Crystal & System & Method & Remark & Impurity segregation energy at the most favourable site with respect to a substitutional lattice site in bulk WSi2 (negative = exothermic) [eV] \\
\hline
Mg-for-Si substitution at the (114)[1-10] symmetric tilt grain boundary in WSi2 with the C11b structure & solute coverage of one atom per 0.82 nm² & r2SCAN & not checked against measurements & -0.31 \\